Computed values

compound	symmetry	case	functional	remark	result
Cu2ZnSnSe3Te	Cm	P substituting for Te, 1 in 4	N12	doubtful: it includes the strain energy of another functional's geometry	substitution energy E_sub 0.56 eV
Rb2GeCl4Br2	I4/mmm	V_Rb× center, 36-atom cell, from the pure elements	PBEsol	-	energy of formation 4.93 eV
Al4HfZr2C6	R-3m	Al_Hf× center, 52-atom cell, from the pure elements	optPBE-vdW	doubtful: it includes the strain energy of another functional's geometry	energy of formation 3.92 eV
Ti4SnTe8	F-43m	(001) face, 16.9 Å film	PBEsol	-	density of states N(E) averaged over approximately EF ± 0.2 eV 0.573 states/eV per atom; DOS spin polarization near EF 32.64 %; maximum atom-resolved spin moment 0.491 μ_B